First-principles data

1. AlAu₇ (P2/m): DFT-r2SCAN N(E) within ~0.2 eV of E_F 0.313 states/eV per atom
2. Ag2BiGaSe4 (C2/m), on the lattice of Ag2BiInSe4: rMS-RPBEl N(E) within ~0.2 eV of E_F 0.187 states/eV per atom
3. AuCu₄ (I4/mmm): DFT-PBEsol N(E) within ~0.2 eV of E_F 0.286 states/eV per atom, Voigt–Reuss–Hill shear modulus 50.09 GPa, E_VRH 136.6 GPa, C11 254.3 GPa, C12 110.5 GPa, C13 154.2 GPa
4. HfTiCoSi2 (I-4m2): DFT (LDA) N(E) within ~0.2 eV of E_F 1.126 states/eV per atom, electron spin polarization in an energy window around E_F 16.88 %, largest atomic spin magnetic moment 0.347 μ_B
5. B19 MoRh, -1% (100) biaxial strain: AM05 N(E) within ~0.2 eV of E_F 0.764 states/eV per atom, Fermi velocity averaged over the Fermi surface 5.239 10⁵ m/s
6. ZrNbSe4 (P2/m): r²SCAN+rVV10 N(E) within ~0.2 eV of E_F 0.419 states/eV per atom
7. Li₃YBi₂ (P3̄m1): DFT-PBEsol N(E) within ~0.2 eV of E_F 0.090 states/eV per atom
8. Pt₃Ni (P4/mmm), under uniaxial strain of +1.6% in the [001] direction: MS-B86bl N(E) within ~0.2 eV of E_F 0.947 states/eV per atom, Fermi velocity averaged over the Fermi surface 4.418 10⁵ m/s, electron spin polarization in an energy window around E_F -9.75 %, largest atomic spin magnetic moment 1.042 μ_B, E(ε) − E(0) 2.218 meV atom⁻¹, uniaxial stress (+ tensile, − compressive) 3.315 GPa
9. GaBNAs (Pmm2): DFT-r2SCAN N(E) within ~0.2 eV of E_F 0.365 states/eV per atom, Fermi velocity averaged over the Fermi surface 5.394 10⁵ m/s
10. WRh₃ (I4/mmm): DFT-HSE06 N(E) within ~0.2 eV of E_F 0.435 states/eV per atom, Voigt–Reuss–Hill shear modulus 172.2 GPa, E_VRH 438.9 GPa, total energy with respect to the P63/mmc structure 30.15 meV atom⁻¹, isotropic Poisson ratio (VRH) 0.275, longitudinal sound speed in the polycrystalline material 6.134 km/s
11. Sc₃CoMn₂ (P4/mmm): TM N(E) within ~0.2 eV of E_F 0.996 states/eV per atom, electron spin polarization in an energy window around E_F -56.76 %, largest atomic spin magnetic moment 2.486 μ_B
12. IrAl8 (I4/mmm), at 5 GPa: LAK N(E) within ~0.2 eV of E_F 0.394 states/eV per atom
13. RhCu6Pt (P-6m2): DFT (LDA) N(E) within ~0.2 eV of E_F 0.600 states/eV per atom
14. YPtAlGe (Cmcm): DFT-PBEsol N(E) within ~0.2 eV of E_F 0.500 states/eV per atom
15. FeCoSn (P63/mmc): WC N(E) within ~0.2 eV of E_F 1.217 states/eV per atom, electron spin polarization in an energy window around E_F -56.44 %, largest atomic spin magnetic moment 2.384 μ_B
16. Mg₃La₃NiPd₂ (P6̄2m), +2% (101̄0) biaxial strain: DFT-HSE06 N(E) within ~0.2 eV of E_F 0.593 states/eV per atom, E(ε) − E(0) 3.418 meV atom⁻¹, half-trace of the in-plane stress tensor (compression negative) 1.145 GPa
17. Cr2Mn3Al (P4/mmm), at 10 GPa: DFT-r2SCAN N(E) within ~0.2 eV of E_F 0.502 states/eV per atom
18. Sr₂Mn₄GaSi₃ (Amm2): DFT-PBEsol N(E) within ~0.2 eV of E_F 0.573 states/eV per atom, electron spin polarization in an energy window around E_F -23.92 %, largest atomic spin magnetic moment 2.118 μ_B
19. BaBiO3 (Pm-3m), at 2 GPa: DFT-r2SCAN N(E) within ~0.2 eV of E_F 0.150 states/eV per atom
20. TiFeGa (I4mm), lattice parameters set to VFeGa values: DFT (LDA) N(E) within ~0.2 eV of E_F 1.042 states/eV per atom, Fermi velocity averaged over the Fermi surface 1.908 10⁵ m/s
21. Ga₄As₃N (Pm3̄m): MS-B86bl (remark: doubtful) N(E) within ~0.2 eV of E_F 0.489 states/eV per atom
22. Hf₃Zr₂N₄ (C2/m): vdW-DF2 N(E) within ~0.2 eV of E_F 0.373 states/eV per atom
23. Ni2AuSn4 (R-3m): optPBE-vdW N(E) within ~0.2 eV of E_F 0.404 states/eV per atom
24. CsErSe2 (R-3m): DFT-PBEsol N(E) within ~0.2 eV of E_F 1.404 states/eV per atom, Fermi velocity averaged over the Fermi surface 0.416 10⁵ m/s, electron spin polarization in an energy window around E_F -91.13 %, largest atomic spin magnetic moment 2.699 μ_B
25. TiRu₅Al₄ (P4/mmm), at p = 10 GPa: DFT-r2SCAN N(E) within ~0.2 eV of E_F 0.681 states/eV per atom
26. ScGe₂ (Cmcm), sheared by +3.38% between the [100] and [001] axes: DFT-r2SCAN N(E) within ~0.2 eV of E_F 0.381 states/eV per atom, E(ε) − E(0) 5.658 meV atom⁻¹, shear stress τ 2.919 GPa
27. V₃W₅ (Im3̄m), [111] axis strained by +2.4%, remaining dimensions unchanged: DFT-r2SCAN N(E) within ~0.2 eV of E_F 0.583 states/eV per atom, uniaxial stress (+ tensile, − compressive) 8.387 GPa
28. ordered Y₂AuIn₀.₅Ga₀.₅ (R3̄m): DFT (LDA) N(E) within ~0.2 eV of E_F 0.804 states/eV per atom
29. ZrTi₂MoN₄ (R3m), -0.5% (0001) biaxial strain: DFT-PBEsol (remark: doubtful: the average over energy may be far from the value at the Fermi level itself, and can even change the other way) N(E) within ~0.2 eV of E_F 0.439 states/eV per atom
30. RhB₂ (Pmmn): TPSS N(E) within ~0.2 eV of E_F 0.474 states/eV per atom
31. YCrPt₆ (P4/mmm): DFT-HSE06 N(E) within ~0.2 eV of E_F 0.603 states/eV per atom, electron spin polarization in an energy window around E_F 38.48 %, largest atomic spin magnetic moment 3.366 μ_B
32. hexagonal TaB₂, +3% biaxial strain parallel to (101̄0), zero out-of-plane strain: DFT-r2SCAN N(E) within ~0.2 eV of E_F 0.359 states/eV per atom, Fermi velocity averaged over the Fermi surface 8.411 10⁵ m/s, E(ε) − E(0) 35.30 meV atom⁻¹, half-trace of the in-plane stress tensor (compression negative) 19.24 GPa